Calculated properties

r²SCAN+U predicts that tetragonal Ba2TaVO6 (space group #139) has a mean on site force constant (Ba) of 125 N/m, a mean on site force constant (Ta) of 468 N/m, a mean on site force constant (V) of 266 N/m and a mean on site force constant (O) of 181 N/m.
r2SCAN gives CuMo2SbO8 (space group C2/c) a mean on site force constant (Cu) of 73 N/m, a mean on site force constant (Mo) of 652 N/m, a mean on site force constant (Sb) of 249 N/m and a mean on site force constant (O) of 219 N/m.
r2SCAN gives orthorhombic GdCoGa2 (space group #65) a mean on site force constant (Gd) of 80 N/m, a mean on site force constant (Co) of 132 N/m and a mean on site force constant (Ga) of 120 N/m.
r2SCAN predicts that Sr2FeH6 (space group Fm-3m) has a mean on site force constant (Sr) of 95 N/m, a mean on site force constant (Fe) of 405 N/m and a mean on site force constant (H) of 77 N/m.
r²SCAN+U gives cubic Ba2MnHfO6 (space group #225) a mean on site force constant (Ba) of 137 N/m, a mean on site force constant (Mn) of 374 N/m, a mean on site force constant (Hf) of 332 N/m and a mean on site force constant (O) of 171 N/m.
r²SCAN+rVV10 predicts that tetragonal InGaAs2 (space group #122) has a mean on site force constant (In) of 137 N/m, a mean on site force constant (Ga) of 146 N/m and a mean on site force constant (As) of 167 N/m.
r2SCAN gives hexagonal Tb3CuSnS7 (space group #173) a mean on site force constant (Tb) of 113 N/m, a mean on site force constant (Cu) of 107 N/m, a mean on site force constant (Sn) of 243 N/m and a mean on site force constant (S) of 126 N/m.
r²SCAN+U gives tetragonal Sr3Fe2O5Cl2 (space group #139) a mean on site force constant (Sr) of 104 N/m, a mean on site force constant (Fe) of 271 N/m, a mean on site force constant (O) of 160 N/m and a mean on site force constant (Cl) of 59 N/m.
r2SCAN gives CuMgAs2O7 (space group P21/c) a mean on site force constant (Cu) of 190 N/m, a mean on site force constant (Mg) of 143 N/m, a mean on site force constant (As) of 782 N/m and a mean on site force constant (O) of 286 N/m.
r2SCAN gives tetragonal Ba5Y8Zn4O21 (space group #87) a mean on site force constant (Ba) of 100 N/m, a mean on site force constant (Y) of 243 N/m, a mean on site force constant (Zn) of 172 N/m and a mean on site force constant (O) of 141 N/m.
r²SCAN+U gives cubic Na3Li3Cr2F12 (space group #230) a mean on site force constant (Na) of 45 N/m, a mean on site force constant (Li) of 93 N/m, a mean on site force constant (Cr) of 481 N/m and a mean on site force constant (F) of 125 N/m.
r2SCAN gives orthorhombic Gd7LuO12 (space group #24) a mean on site force constant (Gd) of 234 N/m, a mean on site force constant (Lu) of 238 N/m and a mean on site force constant (O) of 152 N/m.